Crystal	Symmetry	Case	Method	Calculated energy gap [eV]
ordered ZnS0.5Se0.5	No. 115	+3% biaxial strain in the (001) plane	DFT-PBEsol	1.38